{"compound": "system of two uncharged He atoms in free space", "system": "lowest electronic state found, relative to the separated-atom limit", "method": "scalar-relativistic MP2", "remark": "the same calculation in r2SCAN missed its lab check on noble gases' repulsion below 80 eV", "interaction energy (1.3 Å apart) [eV]": 1.154, "interaction energy (1.4 Å apart) [eV]": 0.754, "interaction energy (1.5 Å apart) [eV]": 0.490, "interaction energy (1.6 Å apart) [eV]": 0.316, "interaction energy (1.8 Å apart) [eV]": 0.128, "interaction energy (2 Å apart) [eV]": 0.050}
{"compound": "C_Si at the (103)[010] symmetric tilt grain boundary in C11b WSi2", "system": "areal solute density 1/1.00 nm⁻²", "method": "GGA-PBEsol", "remark": "not checked against measurements; the solute relaxes over 1 Å off that site", "segregation energy from a substitutional site in bulk WSi2 (negative if bound) (most stable site) [eV]": -0.90}
{"compound": "ruthenium (Ru)", "space_group": "P63/mmc", "system": "solute Ti atoms", "method": "r²SCAN", "remark": "this method missed its lab check on differences between solutes", "equilibrium activation energy of diffusion by vacancies, from its most stable site [eV]": 5.01}
{"compound": "the reaction Mo((CH3)3CN)2* → Mo((CH3)3CN)* + (CH3)3CN* on Si-terminated tetragonal MoSi2(112)", "method": "harmonic transition-state theory on r²SCAN+rVV10//rev-vdW-DF2", "remark": "the same calculation in rev-vdW-DF2 missed its lab check on barriers; the saddle has no imaginary mode on a rigid slab; a much lower path may exist", "log10 of the forward rate constant in s⁻¹ (200 °C)": -1.8, "log10 of the forward rate constant in s⁻¹ (300 °C)": 0.6, "log10 of the forward rate constant in s⁻¹ (400 °C)": 2.4, "log10 of the backward rate constant in s⁻¹ (300 °C, per site at unit coverages)": -0.6}
{"compound": "Y,Ce-codoped t-HfO2 (P42/nmc) with 12.5% Y and 6.25% Ce on the cation sublattice and 3.12% of O sites vacant for charge compensation", "system": "fully relaxed Hf26Y4Ce2O62 supercell, one special quasi-random structure", "method": "DFT-LDA", "remark": "not checked against measurements; the tetragonal cell is distorted, and is tetragonal only on average", "theoretical band gap (counting any defect levels) [eV]": 1.97}
{"compound": "gas-phase reaction Ti(OMe)3(OtBu) → Ti(OMe)3 + OtBu", "method": "CCSD(T)//PBE0-D3(BJ)", "remark": "not checked against measurements", "bond dissociation enthalpy at 298 K [kJ/mol]": 414.1}
{"compound": "Pd on Mo(100) in pseudomorphic registry", "method": "r²SCAN+rVV10", "biaxial misfit strain (positive if stretched) (against its own fcc (100)) [%]": 14.3, "biaxial misfit strain (positive if stretched) (against bcc (100) at the same volume per atom) [%]": 1.8}
{"compound": "La2Al2I", "space_group": "P63/mmc", "system": "r2SCAN-optimized geometry", "method": "r²SCAN", "remark": "without dispersion, so weakly bound layers or chains may lie too far apart", "mean Fermi velocity [×10⁵ m/s]": 5.16}
{"compound": "wurtzite beryllium oxide", "space_group": "P63mc", "system": "Mg_Be, charge state -2, free-carrier scattering neglected, defect concentration 1 × 10²⁰ cm⁻³, directionally averaged", "method": "PBEsol (partly with r²SCAN force constants) + T-matrix and Boltzmann transport", "remark": "the same calculation in r2SCAN missed its lab check on dopants that give free carriers; the defect's scattering is probably a little low", "lattice thermal conductivity at 300 K (with only the defect's force-constant change) [W/(m K)]": 103}
{"compound": "In-doped polar orthorhombic HfO2 (Pca2₁) with In on 6.25% of cation sites and charge-compensating vacancies on 1.56% of O sites", "system": "(001) film, +2% biaxial strain, Hf30In2O63 SQS cell, single domain, axis 1 = long axis, axis 3 ∥ P (fluorite reference)", "method": "r²SCAN+rVV10", "remark": "not checked against measurements", "elastic constant C11 [GPa]": 271, "elastic constant C22 [GPa]": 376, "elastic constant C33 [GPa]": 369, "elastic constant C23 [GPa]": 115, "elastic constant C13 [GPa]": 80, "elastic constant C12 [GPa]": 88}
{"compound": "disilicon dinitride oxide (Si2ON2)", "space_group": "Cmc21", "system": "B_N", "method": "HSE", "zero phonon line (electron capture at charge 0) [eV]": 3.42, "relaxation energy (electron capture at charge 0) [eV]": 0.96, "mean phonon energy (electron capture at charge 0) [meV]": 95, "lower bound on the Huang Rhys factor (electron capture at charge 0)": 10.1, "classical barrier to nonradiative capture (electron capture at charge 0) [eV]": 1.57, "emission peak if radiative (electron capture at charge 0) [eV]": 2.46}
{"compound": "TaP", "space_group": "I41md", "system": "free-standing 1.14 nm thick (001) film, 8 atomic layers, unlike faces with the top one Ta-terminated", "method": "RPBE on rescaled r²SCAN geometries", "remark": "functionals differ widely on its moments", "largest atomic magnetic moment [μB]": 0.49, "lowest atomic magnetic moment (negative if opposed to the largest) [μB]": -0.02, "net sum of the atomic magnetic moments (per 8-atom cell) [μB]": 0.49}
{"compound": "an interstitial O2 molecule in amorphous In-Ga-Zn oxide (In:Ga:Zn = 2:1:3)", "system": "at a site beside a void where it rests at charge 0 as a triplet O2 molecule, with O bonded to no metal, and O bonded to Zn at 2.19 Å", "method": "r²SCAN", "remark": "a learned potential made the glass; not checked against measurements, and a related check on crystals missed; one site in one model", "transition level below conduction band (0/-2) [eV]": 0.51, "transition level below conduction band (0/-1) [eV]": 0.68, "transition level below conduction band (-1/-2) [eV]": 0.34}
{"compound": "freestanding (111)-oriented monoclinic Hf0.5Zr0.5O2 (P21/c) thin film with a thickness of 2 cation layers", "system": "layered Hf/Zr ordering, 4 adsorbed H2O per face, 49 Å² surface cell", "method": "HSE06 on r²SCAN+rVV10 geometries", "remark": "not checked against measurements; sensitive to the arrangement of H", "magnitude of the difference between its faces' vacuum levels [eV]": 0.16, "change in ionisation energy from the bare film (from the bulk band edge, mean of both faces) [eV]": -0.82}
{"compound": "the gas-phase dissociative electron attachment e⁻ + c-C4H3F5 → C4H3F4 (SMILES F[C]1CC(F)C1(F)F) + F⁻", "system": "parent molecule: 1,1,2,2,3-pentafluorocyclobutane", "method": "B2GP-PLYP-D3(BJ)//ωB97X-D3(BJ)", "remark": "not checked against measurements", "thermochemical threshold energy at 0 K [eV]": 1.63}
{"compound": "bare Cu(111) vs. methylated a-SiO2 as a SiOCH model (2.8 nm⁻² Si-CH3, 1.4 nm⁻² OH)", "system": "initial uptake of bis(ethylcyclopentadienyl)ruthenium after the inhibitor benzotriazole (100 Pa; a full layer wherever it stays), precursor pressure of 10 Pa", "method": "transition-state theory on r²SCAN+rVV10 (no better than guessing on published processes)", "remark": "this method missed its lab check on sticking probabilities; first steps on ideal surfaces, not a film's selectivity; one patch of a glass that a learned potential made; the slab may have a lower form; this approach missed its lab check on selectivity; uptake on Cu(111) is rough; uptake on SiOCH may be too high", "log10 of the uptake rate on Cu(111) over that on SiOCH (250 °C)": -23.8, "log10 of the uptake rate on Cu(111) over that on SiOCH (350 °C)": -20.7}